Calculated properties

Within DFT (r2SCAN), the (0001) face of trigonal Be2Pt3 [#164] is found to have a workfunction of 4.92 eV. The (001) face of tetragonal CoYGe [#129] (spin-unpolarized) was studied in DFT (r2SCAN), where its workfunction equals 2.85 eV. The (211) face of CsCl-type InRh [#221] was studied in DFT (r2SCAN), where its workfunction equals 4.50 eV. Within DFT (r2SCAN), the (140) face of orthorhombic RhCo2Mn3As3 [#38] is found to have a workfunction of 4.36 eV. The (100) face of inverse perovskite SnCa3O was studied in r2SCAN+rVV10, where its workfunction equals 1.95 eV. Within DFT-LDA, the (10-1) face of monoclinic HgNaGe [#14] is found to have a workfunction of 3.86 eV. The (112) face of monoclinic Ga7Pd4La3 [#12] was studied in r2SCAN+rVV10, where its workfunction equals 3.73 eV. Within DFT (r2SCAN), the (331) face of Heusler FeRu2Si is found to have a workfunction of 4.55 eV. The (010) face of orthorhombic HfGe2 [#63] was studied in DFT (r2SCAN), where its workfunction equals 4.29 eV. The (130) face of β-MoB was studied in r2SCAN+rVV10, where its workfunction equals 4.80 eV. The (001) face of tetragonal ZrSiSe [#129] was studied in DFT (r2SCAN), where its workfunction equals 4.85 eV. Within DFT (r2SCAN), the (001) face of tetragonal Pd2RuTa [#139] is found to have a workfunction of 4.27 eV. The (211) face of orthorhombic Ga5Au3Dy2 [#72] was studied in DFT (r2SCAN), where its workfunction equals 4.19 eV. The (101) face of orthorhombic CuHfSi [#62] was studied in DFT (r2SCAN), where its workfunction equals 4.58 eV. The (011) face of orthorhombic Ta2ZrC2 [#71] was studied in DFT (r2SCAN), where its workfunction equals 3.86 eV. Within DFT (PBEsol), the (20-21) surface of D019 WIr3 [P63/mmc] is found to have a workfunction of 5.31 eV.